Computed values

According to GGA-PBEsol, Si₂GeC (Pm) has a mean density of states in a window of roughly ±0.4 eV centred on E_F of 0.082 states/eV per atom.
At the AM05 level, neutral antimony on the lithium site (next to 3 In, 6 Li, 4 Na and 1 Sb) in Na₂Li₄InSb (R3̄m) (calculated in a cell of 32 atoms) shows a mean density of states in a window of roughly ±0.4 eV centred on E_F of 0.252 states/eV per atom.
According to GGA-PBE, substitutional cadmium on the lithium site in LiFeP (P4/nmm) (25% Cd doping) has a mean density of states in a window of roughly ±0.4 eV centred on E_F of 0.381 states/eV per atom.
According to GGA-PBEsol, Zr6AlSiC4 (P-6m2) has a mean density of states in a window of roughly ±0.4 eV centred on E_F of 0.296 states/eV per atom.
According to GGA-PBEsol, a neutral Sn vacancy (site 7 of 9) in Sn9Si (Cm) (30-atom cell) has a mean density of states in a window of roughly ±0.4 eV centred on E_F of 0.306 states/eV per atom.
According to GGA-PBEsol, substitutional hafnium on the molybdenum site (site 2 of 3) in Ti₃Mo₃C₄Si₂ (P3m1) (11.1% Hf doping) has a mean density of states in a window of roughly ±0.4 eV centred on E_F of 0.467 states/eV per atom.
According to GGA-PBEsol, a neutral Nb vacancy in TaNbN2 (P-6m2) (36-atom cell) has a mean density of states in a window of roughly ±0.4 eV centred on E_F of 0.224 states/eV per atom.
At the GGA-PBE level, substitutional gallium on the cobalt site in Co₃PtSi₄ (R3) (1-in-12 replacement) (remark: doubtful: the average over energy may be far from the value at the Fermi level itself, and can even change the other way) shows a mean density of states in a window of roughly ±0.4 eV centred on E_F of 0.381 states/eV per atom.